{"formula": "CrMnFeNi5", "sg": "Immm", "xc": "DFT-LDA", "remark": "doubtful: it includes the strain energy of another functional's geometry", "mixing enthalpy with respect to I4/mmm CrFe2Ni5 and I4/mmm CrMn2Ni5 [meV/atom]": -4.122}